{"compound": "orthorhombic Ta2Bi2CaO9", "method": "DFT (r2SCAN)", "electrons per atom (filled shells, O 2p)": 5.0, "band centre from the valence band top (filled shells, O 2p) [eV]": -2.31}
{"compound": "GaZn3Ir2", "space_group": "C2/c, No. 15", "method": "DFT (r2SCAN)", "electrons per atom (filled shells, Ga 4p)": 2.5, "band centre from the Fermi level (filled shells, Ga 4p) [eV]": -3.92}
{"compound": "Pt3CoV2", "space_group": "Cmmm, No. 65", "method": "DFT (r2SCAN)", "electrons per atom (filled shells, V 3d)": 3.8, "band centre from the Fermi level (filled shells, V 3d) [eV]": -2.10, "electrons per atom (filled shells, Co 3d)": 7.7, "band centre from the Fermi level (filled shells, Co 3d) [eV]": -2.61, "electrons per atom (filled shells, Pt 5d)": 8.9, "band centre from the Fermi level (filled shells, Pt 5d) [eV]": -4.25}
{"compound": "Pd2Ni6LaCaB2", "space_group": "P6/mmm, No. 191", "method": "DFT (r2SCAN)", "electrons per atom (filled shells, La 5d)": 2.3, "band centre from the Fermi level (filled shells, La 5d) [eV]": -2.72, "electrons per atom (filled shells, La 4f)": 0.2, "band centre from the Fermi level (filled shells, La 4f) [eV]": -2.08, "electrons per atom (filled shells, Ni 3d)": 8.9, "band centre from the Fermi level (filled shells, Ni 3d) [eV]": -1.99}
{"compound": "Ga2CuNi4La", "space_group": "R-3m, No. 166", "method": "DFT (r2SCAN)", "electrons per atom (filled shells, Cu 3d)": 9.7, "band centre from the Fermi level (filled shells, Cu 3d) [eV]": -3.15, "electrons per atom (filled shells, Ga 4s)": 1.3, "band centre from the Fermi level (filled shells, Ga 4s) [eV]": -7.26, "electrons per atom (filled shells, Ga 4p)": 2.6, "band centre from the Fermi level (filled shells, Ga 4p) [eV]": -3.50}
{"compound": "VAs", "space_group": "Cmcm, No. 63", "method": "DFT (r2SCAN)", "electrons per atom (filled shells, V 3d)": 3.9, "band centre from the Fermi level (filled shells, V 3d) [eV]": -1.93, "electrons per atom (filled shells, As 4s)": 1.6, "band centre from the Fermi level (filled shells, As 4s) [eV]": -11.46, "electrons per atom (filled shells, As 4p)": 3.8, "band centre from the Fermi level (filled shells, As 4p) [eV]": -3.60}
{"compound": "Rh9Y4Ge5", "space_group": "R-3m, No. 166", "method": "DFT (r2SCAN)", "electrons per atom (filled shells, Ge 4p)": 2.8, "band centre from the Fermi level (filled shells, Ge 4p) [eV]": -4.12}
{"compound": "EuAl2Cl8", "space_group": "P2/c", "method": "r²SCAN+rVV10", "electrons per atom (filled shells, Cl 3p)": 5.4, "band centre from the valence band top (filled shells, Cl 3p) [eV]": -5.31}
{"compound": "Rh5LaSbP2", "space_group": "P4/mmm, No. 123", "method": "DFT (r2SCAN)", "electrons per atom (filled shells, La 5d)": 1.9, "band centre from the Fermi level (filled shells, La 5d) [eV]": -3.02, "electrons per atom (filled shells, La 4f)": 0.3, "band centre from the Fermi level (filled shells, La 4f) [eV]": -2.13, "electrons per atom (filled shells, Rh 4d)": 8.3, "band centre from the Fermi level (filled shells, Rh 4d) [eV]": -2.99}
{"compound": "Zr3SnC", "space_group": "Cmcm", "method": "DFT (r2SCAN)", "electrons per atom (filled shells, Zr 4d)": 3.0, "band centre from the Fermi level (filled shells, Zr 4d) [eV]": -2.09, "electrons per atom (filled shells, Sn 5s)": 1.3, "band centre from the Fermi level (filled shells, Sn 5s) [eV]": -7.99, "electrons per atom (filled shells, Sn 5p)": 3.0, "band centre from the Fermi level (filled shells, Sn 5p) [eV]": -2.71}
{"compound": "cubic WNa2O4", "method": "DFT (r2SCAN)", "electrons per atom (filled shells, W 5d)": 3.2, "band centre from the valence band top (filled shells, W 5d) [eV]": -3.10, "electrons per atom (filled shells, O 2p)": 4.9, "band centre from the valence band top (filled shells, O 2p) [eV]": -1.50}
{"compound": "PtZrSb", "space_group": "Pnma, No. 62", "method": "DFT (r2SCAN)", "electrons per atom (filled shells, Zr 4d)": 3.1, "band centre from the Fermi level (filled shells, Zr 4d) [eV]": -2.50, "electrons per atom (filled shells, Pt 5d)": 9.0, "band centre from the Fermi level (filled shells, Pt 5d) [eV]": -4.15, "electrons per atom (filled shells, Sb 5s)": 1.5, "band centre from the Fermi level (filled shells, Sb 5s) [eV]": -10.71}
{"compound": "Sc2YAs3", "space_group": "Immm, No. 71", "method": "DFT (r2SCAN)", "electrons per atom (filled shells, Y 4d)": 2.0, "electrons per atom (filled shells, Sc 3d)": 1.7, "electrons per atom (filled shells, As 4s)": 1.6, "band centre from the Fermi level (filled shells, As 4s) [eV]": -10.56, "electrons per atom (filled shells, As 4p)": 4.0, "band centre from the Fermi level (filled shells, As 4p) [eV]": -2.49}
{"compound": "YLaAsSe", "space_group": "R3m, No. 160", "method": "r²SCAN+rVV10", "electrons per atom (filled shells, As 4p)": 3.8, "band centre from the Fermi level (filled shells, As 4p) [eV]": -2.93, "electrons per atom (filled shells, Se 4p)": 4.6, "band centre from the Fermi level (filled shells, Se 4p) [eV]": -4.56}
{"compound": "Sc5PdPt4", "space_group": "P4/mmm", "method": "DFT (r2SCAN)", "electrons per atom (filled shells, Sc 3d)": 1.8, "band centre from the Fermi level (filled shells, Sc 3d) [eV]": -2.98, "electrons per atom (filled shells, Pd 4d)": 9.3, "band centre from the Fermi level (filled shells, Pd 4d) [eV]": -3.59, "electrons per atom (filled shells, Pt 5d)": 9.0, "band centre from the Fermi level (filled shells, Pt 5d) [eV]": -3.87}
{"compound": "NiCo2Sc4", "space_group": "R-3m, No. 166", "method": "DFT (r2SCAN)", "electrons per atom (filled shells, Sc 3d)": 1.9, "band centre from the Fermi level (filled shells, Sc 3d) [eV]": -1.69, "electrons per atom (filled shells, Co 3d)": 8.0, "band centre from the Fermi level (filled shells, Co 3d) [eV]": -1.61, "electrons per atom (filled shells, Ni 3d)": 8.8, "band centre from the Fermi level (filled shells, Ni 3d) [eV]": -2.18}
{"compound": "Na3Ba2US6", "space_group": "C2/m", "method": "r²SCAN+rVV10", "electrons per atom (filled shells, Ba 5p)": 6.0, "band centre from the valence band top (filled shells, Ba 5p) [eV]": -12.01, "electrons per atom (filled shells, U 6d)": 2.7, "electrons per atom (filled shells, U 5f)": 2.8, "band centre from the valence band top (filled shells, U 5f) [eV]": -0.80, "electrons per atom (filled shells, S 3p)": 5.0}
{"compound": "Hg5Tl2Te", "space_group": "Cm", "method": "DFT (r2SCAN)", "electrons per atom (filled shells, Te 5s)": 1.8, "band centre from the Fermi level (filled shells, Te 5s) [eV]": -11.08, "electrons per atom (filled shells, Te 5p)": 4.6, "band centre from the Fermi level (filled shells, Te 5p) [eV]": -2.38}
{"compound": "C11H6Fe3N2O8S2", "space_group": "P-1, No. 2", "method": "r²SCAN+rVV10", "electrons per atom (filled shells, Fe 3d)": 6.8, "band centre from the valence band top (filled shells, Fe 3d) [eV]": -1.80, "electrons per atom (filled shells, C 2p)": 2.3, "band centre from the valence band top (filled shells, C 2p) [eV]": -5.75, "electrons per atom (filled shells, O 2p)": 4.4, "band centre from the valence band top (filled shells, O 2p) [eV]": -6.28}
{"compound": "GaCuI2Br2", "space_group": "C2, No. 5", "method": "r²SCAN+rVV10", "electrons per atom (filled shells, Cu 3d)": 9.9, "band centre from the valence band top (filled shells, Cu 3d) [eV]": -0.81, "electrons per atom (filled shells, Ga 4s)": 1.0, "band centre from the valence band top (filled shells, Ga 4s) [eV]": -7.91, "electrons per atom (filled shells, Ga 4p)": 1.7, "electrons per atom (filled shells, I 5p)": 5.2}
{"compound": "NpCdRb2O6", "space_group": "Fm-3m, No. 225", "method": "DFT (r2SCAN)", "electrons per atom (filled shells, Rb 4p)": 5.9, "band centre from the Fermi level (filled shells, Rb 4p) [eV]": -8.72, "electrons per atom (filled shells, Cd 4d)": 9.9, "band centre from the Fermi level (filled shells, Cd 4d) [eV]": -6.66, "electrons per atom (filled shells, Np 6d)": 1.8, "band centre from the Fermi level (filled shells, Np 6d) [eV]": -3.15}
{"compound": "Sc4N2Te3", "space_group": "Pnma", "method": "DFT (r2SCAN)", "electrons per atom (filled shells, Sc 3d)": 1.5, "band centre from the valence band top (filled shells, Sc 3d) [eV]": -2.75, "electrons per atom (filled shells, N 2p)": 4.2, "band centre from the valence band top (filled shells, N 2p) [eV]": -3.11, "electrons per atom (filled shells, Te 5s)": 1.8, "band centre from the valence band top (filled shells, Te 5s) [eV]": -10.69}
{"compound": "Sr2Pt7GaP3", "space_group": "I-4m2", "method": "DFT (r2SCAN)", "electrons per atom (filled shells, Pt 5d)": 9.0, "band centre from the Fermi level (filled shells, Pt 5d) [eV]": -3.73, "electrons per atom (filled shells, Ga 4s)": 1.3, "band centre from the Fermi level (filled shells, Ga 4s) [eV]": -7.27, "electrons per atom (filled shells, Ga 4p)": 2.2, "band centre from the Fermi level (filled shells, Ga 4p) [eV]": -4.94}
{"compound": "Ba2MgGa2", "space_group": "Immm", "method": "DFT (r2SCAN)", "electrons per atom (filled shells, Ba 5p)": 6.0, "band centre from the Fermi level (filled shells, Ba 5p) [eV]": -14.18, "electrons per atom (filled shells, Ga 4s)": 1.6, "band centre from the Fermi level (filled shells, Ga 4s) [eV]": -5.70, "electrons per atom (filled shells, Ga 4p)": 3.1, "band centre from the Fermi level (filled shells, Ga 4p) [eV]": -1.33}
{"compound": "CaZn2(AsO4)2·4H2O", "space_group": "Pc, No. 7", "method": "DFT (r2SCAN)", "electrons per atom (filled shells, Zn 3d)": 9.9, "band centre from the valence band top (filled shells, Zn 3d) [eV]": -3.71, "electrons per atom (filled shells, H 1s)": 0.4, "band centre from the valence band top (filled shells, H 1s) [eV]": -6.37, "electrons per atom (filled shells, As 4s)": 0.5, "band centre from the valence band top (filled shells, As 4s) [eV]": -8.30}
{"compound": "In2CaTlBr5", "space_group": "Cmc2_1, No. 36", "method": "r²SCAN+rVV10", "electrons per atom (filled shells, Tl 6s)": 1.9, "band centre from the valence band top (filled shells, Tl 6s) [eV]": -4.51, "electrons per atom (filled shells, Tl 6p)": 0.8, "electrons per atom (filled shells, In 5s)": 1.9, "band centre from the valence band top (filled shells, In 5s) [eV]": -2.56, "electrons per atom (filled shells, In 5p)": 0.9}
{"compound": "InPt6As", "space_group": "P4/mmm, No. 123", "method": "DFT (r2SCAN)", "electrons per atom (filled shells, As 4s)": 1.8, "band centre from the Fermi level (filled shells, As 4s) [eV]": -11.68, "electrons per atom (filled shells, As 4p)": 3.1, "band centre from the Fermi level (filled shells, As 4p) [eV]": -6.01}
{"compound": "KLaTiS4", "space_group": "P21/m", "method": "r²SCAN+rVV10", "electrons per atom (filled shells, K 3p)": 6.0, "band centre from the valence band top (filled shells, K 3p) [eV]": -12.66, "electrons per atom (filled shells, La 5d)": 1.7, "electrons per atom (filled shells, La 4f)": 0.2, "band centre from the valence band top (filled shells, La 4f) [eV]": -1.24, "electrons per atom (filled shells, Ti 3d)": 2.7}
{"compound": "AlMn22C6", "space_group": "Fm-3m, No. 225", "method": "DFT (r2SCAN)", "electrons per atom (filled shells, Mn 3d)": 5.7, "band centre from the Fermi level (filled shells, Mn 3d) [eV]": -2.89, "electrons per atom (filled shells, Al 3p)": 2.6, "band centre from the Fermi level (filled shells, Al 3p) [eV]": -3.83, "electrons per atom (filled shells, C 2p)": 3.5, "band centre from the Fermi level (filled shells, C 2p) [eV]": -5.34}
{"compound": "AgPd3La2", "space_group": "Pnma, No. 62", "method": "DFT (r2SCAN)", "electrons per atom (filled shells, Ag 4d)": 9.8, "band centre from the Fermi level (filled shells, Ag 4d) [eV]": -4.82}
{"compound": "FeCs3Br5", "space_group": "I4/mcm, No. 140", "method": "r²SCAN+U+rVV10", "electrons per atom (filled shells, Cs 5p)": 6.0, "band centre from the valence band top (filled shells, Cs 5p) [eV]": -7.19, "electrons per atom (filled shells, Fe 3d)": 6.2, "band centre from the valence band top (filled shells, Fe 3d) [eV]": -3.73, "electrons per atom (filled shells, Br 4p)": 5.7, "band centre from the valence band top (filled shells, Br 4p) [eV]": -1.70}
{"compound": "KSbBrF3", "space_group": "P-1, No. 2", "method": "DFT (r2SCAN)", "electrons per atom (filled shells, Br 4p)": 5.6, "band centre from the valence band top (filled shells, Br 4p) [eV]": -0.91, "electrons per atom (filled shells, F 2p)": 5.6, "band centre from the valence band top (filled shells, F 2p) [eV]": -4.11}